Calculated properties

Compound & System & Method & Remark & Reaction energy of the ligand's uptake [eV] \\
\hline
α-AlF3(01-12) at its sixfold site & reaction Al(THF)* + THF(g) → Al(THF)2* at a top Al atom (originally bonded to 6 F), 1.92 nm² cell & RPBE//r²SCAN+rVV10 & not checked against measurements; a state may be metastable & 0.17 \\
fluorinated ($\bar{1}$11) facet of m-ZrO$_{2}$ carrying 18.0 F per square nanometre & reaction Zr(OiPr)2* + F* + iPrOH(g) → Zr(OiPr)3* + HF(g) at a top Zr atom (originally bonded to 6 F; already out on the surface, 6.4 Å from its lattice site), reconstructed surface, 1.33 nm² cell & HSE06-D3(BJ)//r²SCAN+rVV10 & not checked against measurements; includes a rearrangement of the surface; the surface has many rebuilt forms, and lower ones may exist; the surface is metastable, as it has a lower form & -0.03 \\